{"formula": "NaCN4H3O", "sg": "Pmma, no. 51", "case": "two-dimensional structure, 1-layer-thick film", "xc": "r2SCAN meta-GGA", "remark": "doubtful", "direction-averaged hole mass m_h (harmonic mean) [m_e]": 2.002}
{"formula": "ordered Na2AlScTe2.5Se1.5", "sg": "Cm, no. 8", "xc": "GGA-PBEsol", "remark": "doubtful: the gap is so narrow that the bands may be inverted", "direction-averaged hole mass m_h (harmonic mean) [m_e]": 0.302}
{"formula": "TaMgCaN3", "sg": "P21/m, no. 11", "xc": "BEEF-vdW", "direction-averaged hole mass m_h (harmonic mean) [m_e]": 0.826}
{"formula": "Bi5AsSb2Se4Te8", "sg": "Pm, no. 6", "xc": "MGGAC", "direction-averaged hole mass m_h (harmonic mean) [m_e]": 0.486}
{"formula": "Sn2SiSe3S", "sg": "Cm, no. 8", "xc": "GGA-PBEsol", "remark": "doubtful: the gap is so narrow that the bands may be inverted", "direction-averaged hole mass m_h (harmonic mean) [m_e]": 0.173}
{"formula": "BaI4", "sg": "P-1, no. 2", "xc": "optB88-vdW", "direction-averaged hole mass m_h (harmonic mean) [m_e]": 1.697}
{"formula": "Li4SO3H4", "sg": "Pm, no. 6", "xc": "AM05", "direction-averaged hole mass m_h (harmonic mean) [m_e]": 1.216}
{"formula": "AlGa4Sc3As8", "sg": "Pm, no. 6", "xc": "mTASK", "remark": "doubtful", "direction-averaged hole mass m_h (harmonic mean) [m_e]": 0.266}
{"formula": "magnesium tungstate (MgWO4)", "sg": "C2/c, no. 15", "xc": "OFR2", "remark": "doubtful", "direction-averaged hole mass m_h (harmonic mean) [m_e]": 1.450}
{"formula": "Be2SiCN4", "sg": "I-4, no. 82", "xc": "HSE06 hybrid DFT", "direction-averaged hole mass m_h (harmonic mean) [m_e]": 0.632, "ΔH_mix relative to BeCN2 (I-42d) and BeSiN2 (I-42d) [meV per atom]": 77.88}
{"formula": "ordered Ba0.5Sr0.25Ca0.25S", "sg": "P2/m, no. 10", "xc": "r2SCAN-L", "direction-averaged hole mass m_h (harmonic mean) [m_e]": 0.674}
{"formula": "Fe4HfGe6", "sg": "I-42m, no. 121", "xc": "r2SCAN meta-GGA", "remark": "doubtful", "direction-averaged hole mass m_h (harmonic mean) [m_e]": 1.747}
{"formula": "HfBi2SrSO5", "sg": "P1, no. 1", "xc": "GGA-PBEsol", "direction-averaged hole mass m_h (harmonic mean) [m_e]": 0.885}
{"formula": "Fe4AsP3Se4", "sg": "P1", "xc": "GGA-PBEsol", "direction-averaged hole mass m_h (harmonic mean) [m_e]": 1.072, "ΔH_mix relative to FePSe (P21/c) and FeAsSe (P21/c) [meV per atom]": 8.499}
{"formula": "AlPSe3", "sg": "R3, no. 146", "case": "two-dimensional structure, 2 layers thick", "xc": "rVV10", "remark": "doubtful: the gap is so narrow that the bands may be inverted", "direction-averaged hole mass m_h (harmonic mean) [m_e]": 0.376}
{"formula": "Bi2PoSe2", "sg": "R3m, no. 160", "case": "two-dimensional structure, 1-layer-thick film", "xc": "optB86b-vdW", "direction-averaged hole mass m_h (harmonic mean) [m_e]": 0.469}